Computed values

At the harmonic transition-state theory on optB88-vdW//rev-vdW-DF2 level, the surface reaction Si3H8_ads → SiH3SiH2_ads + SiH3_ads on CoSi2(111), Si termination (remark: the same calculation in rev-vdW-DF2 missed its lab check on barriers; an adsorbed state has a lower form, perhaps behind a barrier) shows a log₁₀ of the forward rate constant kf (s⁻¹) at 200 °C of 2.7, a log₁₀ of the forward rate constant kf (s⁻¹) at 300 °C of 4.3 and a log₁₀ of the forward rate constant kf (s⁻¹) at 400 °C of 5.4.
At the harmonic transition-state theory on optB88-vdW//rev-vdW-DF2 level, the splitting of surface-bound H2O into surface-bound OH and one H adatom on Ru(0001) with C6H5C2H5 preadsorbed at an areal density of 1.3 nm⁻² (1.59 nm² cell, PhEt: ethylbenzene) (remark: the same calculation in rev-vdW-DF2 missed its lab check on clean surfaces' barriers) shows a log₁₀ of the forward rate constant kf (s⁻¹) at 200 °C of 8.0, a log₁₀ of the forward rate constant kf (s⁻¹) at 300 °C of 8.8, a log₁₀ of the forward rate constant kf (s⁻¹) at 400 °C of 9.4 and a log10(k_rev/s⁻¹) at 300 °C, per site at unit coverages of 4.4.